columnar-ordered Sc-substituted wurtzite AlN (Sc on 50% of cation sites, filled columns parallel to the c axis), fully relaxed Al24Sc24N48 supercell by r2SCAN meta-GGA -> open-circuit LA velocity along c, vL^D 8.05 km s⁻¹
wurtzite AlN with Nd on 16.7% of the cation sites, stress-free, one quasi-random Al40Nd8N48 cell by DFT-LDA -> open-circuit LA velocity along c, vL^D 8.54 km s⁻¹
wurtzite-structure GaN containing 12.5 at.% zinc and 4.17 at.% molybdenum relative to total cations, fully relaxed, single Ga40Zn6Mo2N48 SQS by HSE06 hybrid DFT (remark: not checked against measurements) -> open-circuit LA velocity along c, vL^D 7.58 km s⁻¹
wurtzite AlN with Ca on 8.33% of the cation sites and Ti on 8.33% of the cation sites, stress-free, one quasi-random Al40Ca4Ti4N48 cell by HSE06 hybrid DFT -> open-circuit LA velocity along c, vL^D 9.90 km s⁻¹
wurtzite-structure GaN containing 8.33 at.% strontium and 8.33 at.% silicon relative to total cations, fully relaxed, single Ga40Sr4Si4N48 SQS by DFT-LDA (remark: not checked against measurements) -> open-circuit LA velocity along c, vL^D 7.54 km s⁻¹
wurtzite-structure AlN containing 4.17 at.% strontium and 4.17 at.% germanium relative to total cations, fully relaxed, single Al44Sr2Ge2N48 SQS by DFT-LDA -> open-circuit LA velocity along c, vL^D 10.22 km s⁻¹
wurtzite AlN with 4.17% Sb on the cation sublattice, fully relaxed, single Al46Sb2N48 SQS by DFT-LDA -> open-circuit LA velocity along c, vL^D 10.15 km s⁻¹
wurtzite-structure AlN with an overall cation-site Sc fraction of 41.7% and the dopants filling adjacent cation layers along c in turn, fully relaxed Al28Sc20N48 supercell by r2SCAN meta-GGA -> open-circuit LA velocity along c, vL^D 8.96 km s⁻¹
wurtzite Al0.75Sc0.25N with 4.17% In on the cation sublattice, fully relaxed, single Al34Sc12In2N48 SQS by r2SCAN meta-GGA -> open-circuit LA velocity along c, vL^D 9.10 km s⁻¹
wurtzite Al0.67Sc0.33N with 8.33% La on the cation sublattice, (0001) film, -2% biaxial strain, one Al28Sc16La4N48 SQS by DFT-LDA (remark: not checked against measurements) -> open-circuit LA velocity along c, vL^D 8.22 km s⁻¹
wurtzite GaN with 8.33% In on the cation sublattice, fully relaxed, single Ga44In4N48 SQS by DFT (PBEsol) (remark: not checked against measurements) -> open-circuit LA velocity along c, vL^D 7.69 km s⁻¹
wurtzite-structure AlN containing 8.33 at.% magnesium and 8.33 at.% hafnium relative to total cations, (0001) film, -3% biaxial strain, one Al40Mg4Hf4N48 SQS by DFT-LDA (remark: not checked against measurements) -> open-circuit LA velocity along c, vL^D 9.61 km s⁻¹